Calculated properties

crystal & method & remark & result \\
\hline
MoSe2 on BiClTe & HSE06 with a spin-orbit shift & - & calculated energy gap of BiClTe 1.337 eV; calculated energy gap of MoSe₂ 1.795 eV \\
vertical BiI₃/BiClTe heterostructure of monolayers & HSE06 with a spin-orbit shift & - & calculated energy gap of BiClTe 1.337 eV; calculated energy gap of BiI₃ 2.035 eV \\
vertical Bi₂Te₂Se/HfNBr heterostructure of monolayers & HSE06 with a spin-orbit shift & - & calculated energy gap of HfNBr 2.972 eV; calculated energy gap of Bi₂Te₂Se 0.506 eV \\
vertical HfSSe/Bi₂Te₂S heterostructure of monolayers & HSE06 with a spin-orbit shift & - & calculated energy gap of Bi₂Te₂S 0.576 eV; calculated energy gap of HfSSe 1.411 eV \\
PbI2 on Mo0.5W0.5Te2 & HSE06 with a spin-orbit shift & - & calculated energy gap of Mo₀.₅W₀.₅Te₂ 1.286 eV; calculated energy gap of PbI₂ 2.450 eV \\
GeBi2Te4 on WSe2 & HSE06 with a spin-orbit shift & - & calculated energy gap of WSe₂ 1.720 eV; calculated energy gap of GeBi₂Te₄ 0.532 eV \\
GeH on PbI2 & HSE06 with a spin-orbit shift & - & calculated energy gap of PbI₂ 2.450 eV; calculated energy gap of GeH 1.952 eV \\
vertical Bi₂Te₂Se/In2Se3-tet heterostructure of monolayers & HSE06 with a spin-orbit shift & - & calculated energy gap of In₂Se₃-tet 1.504 eV; calculated energy gap of Bi₂Te₂Se 0.506 eV \\
vertical CdI₂/BiBrTe heterostructure of monolayers & HSE06 with a spin-orbit shift & - & calculated energy gap of BiBrTe 1.226 eV; calculated energy gap of CdI₂ 3.116 eV \\
BiBrTe on MoSi2N4 & HSE06 with a spin-orbit shift & - & calculated energy gap of MoSi₂N₄ 2.396 eV; calculated energy gap of BiBrTe 1.226 eV \\
vertical PbI₂/HfNI heterostructure of monolayers & HSE06 with a spin-orbit shift & - & calculated energy gap of HfNI 1.367 eV; calculated energy gap of PbI₂ 2.450 eV \\
vertical PtS₂/BiBrTe heterostructure of monolayers & HSE06 with a spin-orbit shift & - & calculated energy gap of BiBrTe 1.226 eV; calculated energy gap of PtS₂ 2.621 eV \\
vertical BiITe/In2Se3-oct heterostructure of monolayers & HSE06 with a spin-orbit shift & - & calculated energy gap of In₂Se₃-oct 1.504 eV; calculated energy gap of BiITe 0.974 eV \\
vertical Bi₂Te₂S/MoSi₂N₄ heterostructure of monolayers & HSE06 with a spin-orbit shift & - & calculated energy gap of MoSi₂N₄ 2.396 eV; calculated energy gap of Bi₂Te₂S 0.576 eV \\
vertical BiTeBr/BiTeI heterostructure of monolayers & HSE06 with a spin-orbit shift & - & calculated energy gap of BiTeI 0.974 eV; calculated energy gap of BiTeBr 1.226 eV \\
vertical BiI₃/In2Se3-tet heterostructure of monolayers & HSE06 with a spin-orbit shift & - & calculated energy gap of In₂Se₃-tet 1.504 eV; calculated energy gap of BiI₃ 2.035 eV \\
HfSe2 on BiTeI & HSE06 with a spin-orbit shift & - & calculated energy gap of BiTeI 0.974 eV; calculated energy gap of HfSe₂ 1.132 eV \\
vertical Bi₂Te₂Se/HfSeS heterostructure of monolayers & HSE06 with a spin-orbit shift & - & calculated energy gap of HfSeS 1.411 eV; calculated energy gap of Bi₂Te₂Se 0.506 eV \\
vertical PbFI/In2Se3-oct heterostructure of monolayers & HSE06 with a spin-orbit shift & - & calculated energy gap of In₂Se₃-oct 1.504 eV; calculated energy gap of PbFI 2.692 eV \\
MoO3 on Bi2Te2Se & HSE06 with a spin-orbit shift & unreliable, as it has next to no gap & calculated energy gap of Bi₂Te₂Se 0.506 eV; calculated energy gap of MoO₃ 3.037 eV \\
vertical MoSeTe/Bi₂Se₃ heterostructure of monolayers & HSE06 with a spin-orbit shift & unreliable, as it has next to no gap & calculated energy gap of Bi₂Se₃ 0.792 eV; calculated energy gap of MoSeTe 1.592 eV \\
vertical Bi₂Te₂S/MoSe₂ heterostructure of monolayers & HSE06 with a spin-orbit shift & - & calculated energy gap of MoSe₂ 1.795 eV; calculated energy gap of Bi₂Te₂S 0.576 eV \\
BiClTe on phosphorene & HSE06 with a spin-orbit shift & - & calculated energy gap of phosphorene 1.554 eV; calculated energy gap of BiClTe 1.337 eV \\
vertical GeH/BiOBr heterostructure of monolayers & HSE06 with a spin-orbit shift & - & calculated energy gap of BiOBr 3.008 eV; calculated energy gap of GeH 1.952 eV \\
vertical GeH/BiTeI heterostructure of monolayers & HSE06 with a spin-orbit shift & unreliable, as it has next to no gap & calculated energy gap of BiTeI 0.974 eV; calculated energy gap of GeH 1.952 eV \\
vertical BiClTe/In2Se3-tet heterostructure of monolayers & HSE06 with a spin-orbit shift & - & calculated energy gap of In₂Se₃-tet 1.504 eV; calculated energy gap of BiClTe 1.337 eV \\
vertical MoTe₂/BiTeI heterostructure of monolayers & HSE06 with a spin-orbit shift & unreliable, as it has next to no gap & calculated energy gap of BiTeI 0.974 eV; calculated energy gap of MoTe₂ 1.367 eV \\
vertical PbI₂/GaSe heterostructure of monolayers & HSE06 with a spin-orbit shift & - & calculated energy gap of GaSe 2.983 eV; calculated energy gap of PbI₂ 2.450 eV \\
Bi2Te3 on phosphorene & HSE06 with a spin-orbit shift & - & calculated energy gap of phosphorene 1.554 eV; calculated energy gap of Bi₂Te₃ 0.439 eV \\
vertical PbI₂/ZrSe₃ heterostructure of monolayers & HSE06 with a spin-orbit shift & - & calculated energy gap of ZrSe₃ 1.222 eV; calculated energy gap of PbI₂ 2.450 eV \\
BiTeCl on GaSe & HSE06 with a spin-orbit shift & - & calculated energy gap of GaSe 2.983 eV; calculated energy gap of BiTeCl 1.337 eV \\
vertical WS₂/BiTeBr heterostructure of monolayers & HSE06 with a spin-orbit shift & - & calculated energy gap of BiTeBr 1.226 eV; calculated energy gap of WS₂ 2.044 eV \\